DFT results

Q: What does DFT (r2SCAN) give for ScOCl (space group R-3m)?
A: The mass per unit volume is 3.17 g/cm³, the energy relative to competing phases is -44 meV per atom and the E_coh is 6.00 eV/atom.

Task: estimate the r2SCAN+rVV10 result for KAgSe (space group P63/mmc, #194).
Answer: calculated energy band gap 0.58 eV

Task: estimate the DFT (r2SCAN) result for LaCuIn (space group P-62m, #189).
Answer: magnetic moment 0.00 μ_B/atom

Task: estimate the r2SCAN+rVV10 result for MgZrRu2 (space group Fm-3m, #225).
Answer: energy width of the hyperbolic regime 0.00 eV, CIELAB chroma 10, L* 67, a* value 7, CIE b* -7 and smallest principal plasma frequency ħω_p 5.17 eV

Q: What does DFT (r2SCAN) give for Na2Ta2O5 (space group P42/mmc, #131)?
A: The magnetic moment is 0.00 μ_B/atom.

Q: What does a learned potential, on a structure that the potential relaxed and DFT didn't give for MgNiH3 (space group Pm-3m, #221)?
A: The MLIP-relaxed volume (no DFT relaxation) is 7.25 Å3/atom, the E_f (MLIP energy and geometry, not DFT-relaxed) is -0.147 eV/atom and the ML-potential decomposition energy (negative if stable, structure relaxed by the potential and not by DFT) is 58 meV per atom.

Task: estimate the r2SCAN with the coupling to phonons result for Li4Si (space group I4/m, #87).
Answer: linear specific heat coefficient at the r2SCAN level 1.60 mJ/(mol K²)

Task: estimate the DFT (r2SCAN) result for KBaNbO4 (space group P4/nmm, #129).
Answer: mass per unit volume 5.01 g/cm³ and energy relative to competing phases 11 meV per atom

Q: What does DFT (r2SCAN) give for Pb2InNb3O10 (space group Pmc21)?
A: The calculated energy band gap is 1.41 eV.

Task: estimate the r2SCAN+rVV10 result for K2NaInAs2 (space group Ibam, #72).
Answer: ΔEf -0.65 eV/atom

Task: estimate the r2SCAN+rVV10 result for Na2HgSnS4 (space group Pc, #7).
Answer: mass per unit volume 3.83 g/cm³ and E_coh 3.13 eV/atom

Q: What does DFT (r2SCAN) give for Nb3Ga2 (space group P4/mbm)?
A: The shear modulus is 106 GPa and the Young's modulus is 267 GPa.

Task: estimate the r2SCAN+D4 result for ZrRhBi (space group F-43m, #216).
Answer: conduction-band density of states effective mass 3.66 m_e, smallest splitting between the lowest and next conduction bands near the conduction band minimum 0.37 eV, electron effective mass in the lightest direction 1.31 m_e, effective electron mass mn* in the direction of largest mass 1.31 m_e, energy separation to the next conduction band at the CBM 0.37 eV and m*_DOS,h 1.59 m_e

Q: What does r2SCAN+rVV10 give for TaNiTe2 (space group Pmna, #53)?
A: The magnetic moment is 0.00 μ_B/atom.

Task: estimate the r2SCAN, with polar phonons by Feynman's polaron result for RbF (rubidium fluoride) (space group F-43m, #216).
Answer: effective mass of the large electron polaron 1.881 m_e

Task: estimate the PBEsol with the coupling to phonons result for Pd2AlSi (space group Fm-3m, #225).
Answer: electronic specific heat coefficient γ 4.98 mJ/(mol K²)

Task: estimate the HSE06+D3 result for ThNI (thorium nitride iodide) (space group P4/nmm, #129).
Answer: calculated min. direct gap 3.54 eV, mass per unit volume 8.44 g/cm³ and energy relative to competing phases -361 meV per atom

Q: What does r2SCAN+rVV10 give for NaGaCl4 (sodium tetrachlorogallate) (space group I-42m, #121)?
A: The total (electronic + ionic) dielectric constant is 7.9.

Q: What does derived from perturbation theory for the dielectric response (r2SCAN) give for ordered W0.5Mo0.5O3 (space group R3, #146)?
A: The highest principal index of refraction is 2.41 and the maximum principal value of the tungsten Born effective charge tensor is 8.71 e.

Q: What does DFT (r2SCAN) give for YBiCu2S4 (space group P2/m) (remark: without LO-TO splitting)?
A: The ω_max(Γ) is 328 cm^-1.

Task: estimate the r2SCAN+rVV10 result for wurtzite-derived orthorhombic zinc tin nitride (space group Pna21, #33).
Answer: mass per unit volume 6.59 g/cm³, energy relative to competing phases -107 meV per atom and E_coh 3.84 eV/atom

Task: estimate the DFT (r2SCAN) result for YNiGa (space group Pnma).
Answer: ΔEf -0.66 eV/atom

Task: estimate the Boltzmann equation in PET-MAD (on a structure that the potential relaxed and DFT didn't) result for SrTa2S4 (space group Imm2) (temperature: 300).
Answer: phonon mean free path at 50% cumulative lattice thermal conductivity at 300 K (BTE, machine-learning potential) 44.4 nm

Q: What does DFT (r2SCAN) give for La2O2(C4O4) (space group C2/m)?
A: The magnetic moment is 0.00 μ_B/atom.